tetragonal InGeTe2 [P4/mmm]; PBEsol; heat of formation: -0.16 eV/atom